| Crystal | Symmetry | Theory | Result |
|---|---|---|---|
| ordered Hf1.5Zr1.5TaO3NS4 | P1 | DFT-r2SCAN | density 7.07 g/cm³; energy above competing phases 58 meV/atom; cohesive energy 6.62 eV/atom |
| BaRh2Sn | P6_3/mmc | DFT-r2SCAN | density 7.57 g/cm³; cohesive energy 4.53 eV/atom; states at Fermi level 0.645 per eV per atom |
| CsTa68S8 | Cmmm | DFT-r2SCAN | density 14.09 g/cm³; energy above competing phases 23 meV/atom; cohesive energy 7.57 eV/atom; states at Fermi level 0.96 per eV per atom |
| Cu8RuV7O32 | Cmm2 | r2SCAN+U+rVV10 | density 4.79 g/cm³; energy above competing phases 125 meV/atom |
| CsAuTeS2 | C2/m | r2SCAN+rVV10 | density 5.60 g/cm³; energy above competing phases 18 meV/atom; cohesive energy 3.22 eV/atom |
| PbAu8O3(SeO3)7 | P1 | optB86b-vdW | density 7.39 g/cm³; energy above competing phases 98 meV/atom |
| La15MoO16Se4S8 | Pmm2 | r2SCANh | density 5.55 g/cm³; energy above competing phases 76 meV/atom |
| NdOsGeSi2 | I4mm | DFT-r2SCAN | density 8.33 g/cm³; energy above competing phases 74 meV/atom; states at Fermi level 0.35 per eV per atom |